Task: estimate the r2SCAN + spin-orbit coupling result for free carriers (electrons) in Mg₃N₂ [R3̄c].
Answer: (S²σ/τ)_max at T = 300 K 1.9 ×10¹⁰ W/(m K² s), (S²σ/τ)_max at T = 600 K 5.2 ×10¹⁰ W/(m K² s) and (S²σ/τ)_max at T = 900 K 9.3 ×10¹⁰ W/(m K² s)

Q: What does r2SCAN give for Zn₂TeSe [R3m]?
A: The powder SHG coefficient is 31.1 pm/V, the max. d_SHG (all polarizations parallel) is 52.2 pm/V and the Miller's delta is 0.129 pm/V.

Task: estimate the r2SCAN result for NiScON [P4/mmm].
Answer: E_f -1.72 eV/atom

Q: What does r2SCAN give for cristobalite-type BAsO₄?
A: The average linear thermal expansion coefficient at 300 K is 5.2 10⁻⁶/K, the average linear CTE (300–1000 K) is 7.4 10⁻⁶/K, the mean linear CTE at 300 K (full QHA) is 5.2 10⁻⁶/K, the Gruneisen constant at 300 K is 0.40, the (∂P/∂T)_V at 300 K is 0.84 MPa/K and the ΔVZP/V_static is 1.05 % of volume.

Q: What does r2SCAN+rVV10 give for CsLiCl₂ [P4/nmm]?
A: The rms atomic displacement of cesium per Cartesian direction at 0 K is 0.050 angstrom, the rms atomic displacement of lithium per Cartesian direction at 0 K is 0.101 angstrom and the rms atomic displacement of chlorine per Cartesian direction at 0 K is 0.066 angstrom.

Task: estimate the r2SCAN+U result for Na₃Fe(PO₄)₂ [C2/c] (calculated at 300 K).
Answer: κph 1.9 W/(m·K), κ_lat without phonon-isotope scattering 1.9 W/(m·K), phonon thermal conductivity for a grain size of 100 nm 1.7 W/(m·K), lattice thermal diffusivity 0.73 mm²/s, CV 2.60 MJ/(m³ K) and heat-capacity-weighted mean anharmonic linewidth relative to frequency (%) 4.1

Task: estimate the r2SCAN result for Cr₂S₃ [P3̄1c].
Answer: rms atomic displacement of chromium per Cartesian direction at 0 K 0.041 angstrom and rms atomic displacement of sulfur per Cartesian direction at 0 K 0.047 angstrom

Q: What does r2SCAN give for Pd₂In [Pnma]?
A: The first moment of the normalized palladium partial phonon density of states is 121 cm^-1 and the first moment of the normalized indium partial phonon density of states is 130 cm^-1.

Q: What does r2SCAN give for IrAsTe [P2₁3]?
A: The vibrational frequency with the highest IR intensity is 238 cm^-1, the intensity of the strongest IR band is 318 km/mol, the total infrared absorption intensity is 678 km/mol and the frequency of the highest polar LO mode is 256 cm^-1.

Task: estimate the HSE06 + spin-orbit coupling result for electrons in SrNiO3 [P63mc].
Answer: Seebeck coefficient (1e+18 cm⁻³ doping, 300 K) -704 uV/K, Seebeck coefficient (1e+19 cm⁻³ doping, 300 K) -506 uV/K, Seebeck coefficient (1e+20 cm⁻³ doping, 300 K) -310 uV/K and Seebeck coefficient (1e+21 cm⁻³ doping, 300 K) -132 uV/K

Task: estimate the r2SCAN+rVV10 result for AgInSiSe₄ [I4̄] (calculated at 300 K).
Answer: lattice thermal conductivity along the a axis within a single 100 nm grain 0.90 W/(m·K), lattice thermal conductivity along the b axis within a single 100 nm grain 0.90 W/(m·K) and c-axis κph within one 100 nm crystallite 1.0 W/(m·K)

Q: What does r2SCAN and HSE06 give for K₃Cu₂O₄ [Cmcm]?
A: The vibrational frequency with the highest IR intensity is 512 cm^-1, the intensity of the strongest IR band is 791 km/mol, the total infrared absorption intensity is 2834 km/mol and the frequency of the highest polar LO mode is 656 cm^-1.

Q: What does r2SCAN give for La₆MnGe₂S₁₄ [P3] (calculated at 600 K)?
A: The lattice thermal conductivity along the a axis within a single 100 nm grain is 0.80 W/(m·K), the lattice thermal conductivity along the b axis within a single 100 nm grain is 0.80 W/(m·K) and the c-axis κph within one 100 nm crystallite is 0.95 W/(m·K).

Q: What does r2SCAN give for SrNb2O6 [P-31m]?
A: The E_f is -3.10 eV/atom.

Task: estimate the r2SCAN+rVV10 result for WMoTe2Se2 [P-6m2].
Answer: lattice vibrational free energy at 50 K 32 meV/atom, lattice vibrational free energy at 100 K 28 meV/atom, lattice vibrational free energy at 200 K 10 meV/atom, lattice vibrational free energy at 298 K -19 meV/atom, lattice vibrational free energy at 600 K -151 meV/atom and lattice vibrational free energy at 1000 K -386 meV/atom

Q: What does r2SCAN give for BaCuO₂ [Cmcm]?
A: The calculated smallest valence-to-conduction band separation at the same k-point is 1.18 eV.